Relaxed structures from a DFT study of Ga on Sn's site next to In on Sn's site in SnO2 (P42/mnm)

They can include metastable forms, forms that only their symmetry keeps from distorting, and reference structures, such as a clean host or a free molecule. Many lattices were held, and may come from another functional. Learned potentials proposed many of the starting structures, and made any amorphous part.

A supercell with the defect (1 Ga, 1 In, 80 O and 38 Sn atoms, charge -1, net moment 1 μB), relaxed in HSE06:
120
Lattice="9.5191 -4.7596 -6.4013 -4.7596 -9.5191 6.4013 -9.5191 4.7596 -6.4013" pbc="T T T"
O 0.919 -0.942 -11.19
O 1.383 -3.383 -9.698
O -1.47 -1.435 -9.608
O -3.296 1.457 -9.604
O -0.898 -3.85 -8.07
O -3.855 -5.68 -7.998
O 3.873 -3.894 -8.016
Sn -2.342 -2.409 -8.012
In 2.431 -2.341 -7.96
O -3.822 -0.936 -7.998
O 0.877 -0.896 -8.02
O -5.67 0.913 -8.006
Sn 0.019 -4.741 -6.456
O -3.3 -8.063 -6.401
O -1.46 -6.204 -6.411
O 3.301 -6.216 -6.4
Sn 4.769 -4.771 -6.404
Sn -4.768 -4.746 -6.4
O -3.298 -3.307 -6.407
O 6.224 -3.302 -6.398
O -6.223 -1.453 -6.397
O -1.454 -1.467 -6.401
Sn -4.754 -0.013 -6.404
Sn 0.003 -0.006 -6.407
O -8.04 1.469 -6.403
O -3.316 1.466 -6.398
Sn -9.515 4.754 -6.401
O 1.451 -3.317 -6.339
Sn -7.081 2.427 -4.856
O -5.675 -8.59 -4.806
O -0.919 -8.58 -4.814
O 3.825 -8.592 -4.801
Sn 7.169 -7.171 -4.792
Sn -7.139 -7.132 -4.801
Sn -2.376 -7.119 -4.807
Sn 2.371 -7.128 -4.802
O -3.846 -5.672 -4.8
O 0.905 -5.695 -4.807
O 5.699 -5.701 -4.809
O -0.931 -3.858 -4.807
O 3.856 -3.853 -4.791
O -5.693 -3.823 -4.805
Sn -7.171 -2.355 -4.792
Sn -2.367 -2.395 -4.805
Sn 2.384 -2.39 -4.799
O -3.822 -0.924 -4.805
O 0.918 -0.918 -4.795
O -5.695 0.906 -4.792
O -8.621 -0.918 -4.741
O -1.442 -10.968 -3.278
Sn -4.77 -9.498 -3.193
Sn -0.008 -9.518 -3.208
Sn 4.754 -9.512 -3.201
O 1.449 -8.058 -3.199
O 6.197 -8.054 -3.199
O -3.303 -8.046 -3.209
O -6.214 -6.214 -3.201
O -1.459 -6.215 -3.194
O 3.301 -6.218 -3.197
Sn -9.52 -4.751 -3.202
Sn 0.001 -4.764 -3.2
Sn 4.783 -4.781 -3.204
Sn -4.775 -4.74 -3.2
O -8.049 -3.314 -3.194
O -3.296 -3.306 -3.2
O 1.459 -3.31 -3.196
O -11.007 -1.459 -3.199
O -6.189 -1.47 -3.21
O -1.448 -1.468 -3.202
Ga -9.644 -0.123 -3.202
Sn -4.732 -0.019 -3.193
Sn -0.001 0 -3.204
O -3.292 1.457 -3.208
O -8.612 -0.897 -1.671
Sn 2.375 -11.897 -1.6
O 0.913 -10.443 -1.603
O -5.697 -8.571 -1.592
O -0.933 -8.603 -1.602
O 3.824 -8.592 -1.6
Sn -7.146 -7.131 -1.6
Sn -2.385 -7.135 -1.597
Sn 2.37 -7.131 -1.598
O -8.592 -5.673 -1.604
O -3.847 -5.675 -1.603
O 0.92 -5.673 -1.58
O -10.44 -3.827 -1.604
O -5.691 -3.818 -1.598
O -0.905 -3.843 -1.581
Sn -11.901 -2.368 -1.605
Sn -2.359 -2.396 -1.595
Sn 2.385 -2.389 -1.617
Sn -7.161 -2.335 -1.613
O -3.798 -0.942 -1.594
O 0.926 -0.925 -1.6
O 3.3 -10.972 -0.003
Sn 0 -9.512 0.012
O -3.304 -8.056 0.005
O 1.451 -8.055 0
O -10.951 -6.197 -0.044
O -6.225 -6.206 -0.001
O -1.462 -6.212 0.001
Sn -9.503 -4.732 -0.009
Sn -4.768 -4.746 -0.004
O -8.061 -3.283 -0.009
O -3.29 -3.314 0.004
O -1.435 -1.474 0.007
O -1.415 -10.94 0.102
Sn 0.009 -4.755 0.062
O 0.951 -10.419 1.613
O -5.688 -8.597 1.594
O -0.906 -8.567 1.613
Sn -7.137 -7.134 1.597
Sn -2.381 -7.128 1.606
O -8.585 -5.665 1.588
O -3.855 -5.679 1.597
O -0.913 -3.862 1.66
O -1.452 -10.977 3.206
O -3.315 -8.062 3.203
O -6.221 -6.213 3.202
O -5.687 -8.602 4.803
